Calculated properties

DFT (r2SCAN) predicts that cubic copper manganese selenide (Cu4MnSe4) (P-43m) has a bulk modulus of 71 GPa.
DFT (r2SCAN) gives the (010) facet of wurtzite-stannite Cu2CdSiS4 a surface energy γ of 0.24 J/m^2.